HSE06 hybrid DFT run on substitutional silicon on the hafnium site in a monoclinic HfO2(010) capacitor with two Mo(110) electrodes and 5.6 extra oxygen atoms per square nanometer, interface #2, 10.6 Å from the electrode's outermost atomic layer, in the monoclinic phase of HfO2, CN = 7 (O), 9.4×10¹³/cm² (remark: one site in one model) finished: charge state of the defect when the electrode sets the Fermi level = 0.00 e, defect-induced gain in Bader electrons of the electrode = 0.01, length of the shortest bond formed by the Si atom, with O = 1.640 Å, net Bader charge of the Si atom = 3.27 e
HSE06 hybrid DFT run on substitutional C at the O site in amorphous HfO2 between two Ru(0001) electrodes, site in the amorphous HfO2 film with 3 Hf bonds, 9.2 Å from the electrode's outermost plane at interface 1, 10.5×10¹³ cm⁻² (remark: one site in one model; includes a false magnetism of the electrode) finished: charge state of the defect when the electrode sets the Fermi level = 3 e, defect-induced gain in Bader electrons of the electrode = 1.16, length of the shortest bond formed by the C atom, with O = 1.360 Å, net Bader charge of the C atom = 0.58 e